Simulation summary

[r2SCAN meta-GGA] CaIrIn2 in Cmcm, on the lattice of SrIrIn2: density of states within about 0.2 eV of the Fermi level = 0.535 states/eV per atom